First-principles data

## NaCl-type SnSe, Tl on the Sn site (TlSn), 1/16 substitution
HSE results
calculated HOMO-LUMO energy gap ΔE_HL: 0.000 eV

## C1 K1 N1 Se1 (P21/c), Na on the K site (NaK), 1/8 substitution
r²SCAN results
substitution energy: 0.40 eV

## Ag2 Cr1 Ga1 O4 (C2/m), neutral Ag vacancy (VAg), vs. pure elements, 32 atoms/cell
LDA results
remark: doubtful: it includes the strain energy of another functional's geometry
energy of formation: 1.05 eV

## Ca4 Co1 Mg2 Rh3 (C2)
GGA-PBEsol results
bulk modulus: 63 GPa

## Pd12Zn3Bi (P4/mmm), Cu substituting for Zn (site 2 of 2), 1 in 6
GGA-PBEsol results
substitution energy: 1.10 eV

## Co2 La3 Ni4(010) surface (C2/m), 5.9 Å thick layer
HSE results
electronic density of states near the Fermi level (within about 0.2 eV): 0.312 states/eV per atom
spin polarization P close to the Fermi level: -15.00 %
maximum local spin moment: 1.985 μ_B

## Re1 S5 Se1 Ta2 (Cm), neutral S interstitial (S_i), vs. pure elements, 36 atoms/cell
HSE06+D3(BJ) results
remark: doubtful: it includes the strain energy of another functional's geometry
energy of formation: 1.43 eV

## ordered Tl2S0.5Se0.5(010) surface (C2/m), 4.4 Å thick layer
r²SCAN results
average nearest-neighbor distance ⟨d_NN⟩: 2.794 Å
distance between the top and bottom atomic planes of the slab: 2.382 Å
minimum distance between any two atoms: 2.773 Å

## ordered Ge0.5Si5.5C (Cm), neutral Si vacancy (VSi) (site 11 of 11), 28-atom host supercell
r²SCAN results
mean outward displacement of first-shell atoms from the defect site: 0.096 Å
maximum displacement of a host atom from its unrelaxed position: 0.588 Å

## Ga1 Hg1 V1 Zn1 (Pmmm)
HSE results
polycrystalline shear wave velocity: 2.362 km s⁻¹
θ_D from elastic constants: 313.4 K

## Al1 Ga1 S3 (Cmc21), freestanding sheet, number of layers: 2
LDA results
m_h* (harmonic average over directions): 1.746 m₀

## Ga2Al2S2TeSe3 (P1)
GGA-PBEsol results
m_h* (harmonic average over directions): 0.440 m₀
isotropic shear modulus μ (Hill approximation): 20.16 GPa
VRH Young's modulus: 49.75 GPa
highest Γ-point phonon frequency of the simulation cell: 466.4 cm⁻¹
energy relative to the composition-weighted average of GaAlSSe2 and GaAlSTe2 in their Cc forms: 2.410 meV atom⁻¹
Poisson's ratio (Voigt–Reuss–Hill average): 0.234